Computed values

Formula & Theory & Shortest bond from adsorbate C to surface Rh [Å] & C-H bond length within the adsorbate [Å] & Longest C-C bond length within the adsorbate [Å] \\
\hline
CH₂CHCHCH adsorbate on Rh(111) & rev-vdW-DF2 & 2.03 & 1.10 & 1.46 \\